Calculations on GaZnAg2Mg in P3m1 with DFT-r2SCAN yield an atomic volume of 18.3 Å³/atom.

With DFT-r2SCAN, we obtain for SrCoNb2N4 in Cmcm an atomic volume of 11.7 Å³/atom.

With r²SCAN+rVV10, we obtain for Ba2TeS4 in P2_1/m an atomic volume of 28.8 Å³/atom.

With DFT-r2SCAN, we obtain for Pt9PdZr2 in P4/mmm an atomic volume of 15.9 Å³/atom.